Within r2SCAN+U, BiMn7O12 (C2/m, monoclinic) is found to have a plasma frequency of 2.00 eV, a rms Fermi velocity of 3.47 ×10⁵ m/s, a resistivity times mean free path of 46.7 ×10⁻¹⁶ Ω m², a lowest plasma frequency of 1.67 eV, a highest plasma frequency of 2.17 eV and a resistivity times mean free path along best axis of 40.3 ×10⁻¹⁶ Ω m².

Within r²SCAN, Ti3Nb13 (Amm2) is found to have a plasma frequency of 5.95 eV, a rms Fermi velocity of 4.06 ×10⁵ m/s, a resistivity times mean free path of 5.91 ×10⁻¹⁶ Ω m², a lowest plasma frequency of 5.85 eV, a highest plasma frequency of 6.15 eV and a resistivity times mean free path along best axis of 5.59 ×10⁻¹⁶ Ω m².

Pd3Te4 (R-3m) was studied in r2SCAN+rVV10, where its plasma frequency equals 5.09 eV, its rms Fermi velocity equals 7.93 ×10⁵ m/s, its resistivity times mean free path equals 15.6 ×10⁻¹⁶ Ω m², its lowest plasma frequency equals 3.95 eV, its highest plasma frequency equals 5.57 eV and its resistivity times mean free path along best axis equals 13.2 ×10⁻¹⁶ Ω m².

Sr2Pd4In3Ge (P-4m2) was studied in r²SCAN, where its plasma frequency equals 4.48 eV, its rms Fermi velocity equals 6.16 ×10⁵ m/s, its resistivity times mean free path equals 16.0 ×10⁻¹⁶ Ω m², its lowest plasma frequency equals 3.13 eV, its highest plasma frequency equals 5.01 eV and its resistivity times mean free path along best axis equals 12.9 ×10⁻¹⁶ Ω m².

Within r²SCAN, BaRhPt2Ga4 (R-3m) is found to have a plasma frequency of 4.56 eV, a rms Fermi velocity of 5.06 ×10⁵ m/s, a resistivity times mean free path of 15.0 ×10⁻¹⁶ Ω m², a lowest plasma frequency of 2.34 eV, a highest plasma frequency of 5.34 eV and a resistivity times mean free path along best axis of 11.7 ×10⁻¹⁶ Ω m².

Within r²SCAN, Nb4PdTa4 (I4/mmm, tetragonal) is found to have a plasma frequency of 4.95 eV, a rms Fermi velocity of 4.54 ×10⁵ m/s, a resistivity times mean free path of 10.2 ×10⁻¹⁶ Ω m², a lowest plasma frequency of 4.49 eV, a highest plasma frequency of 5.76 eV and a resistivity times mean free path along best axis of 7.66 ×10⁻¹⁶ Ω m².

Ba2P2Pd (C2/m, monoclinic) was studied in r2SCAN+rVV10, where its plasma frequency equals 2.00 eV, its rms Fermi velocity equals 2.76 ×10⁵ m/s, its resistivity times mean free path equals 39.1 ×10⁻¹⁶ Ω m², its lowest plasma frequency equals 0.95 eV, its highest plasma frequency equals 3.10 eV and its resistivity times mean free path along best axis equals 18.5 ×10⁻¹⁶ Ω m².

Within r²SCAN, Pt8Rh2Sn (C2/m, monoclinic) is found to have a plasma frequency of 3.72 eV, a rms Fermi velocity of 2.76 ×10⁵ m/s, a resistivity times mean free path of 11.4 ×10⁻¹⁶ Ω m², a lowest plasma frequency of 3.36 eV, a highest plasma frequency of 4.19 eV and a resistivity times mean free path along best axis of 8.71 ×10⁻¹⁶ Ω m².